Computed values

ordered MgSn₀.₅Si₀.₅O₃ (space group R3)
functional: PBE
computed smallest direct gap: 3.796 eV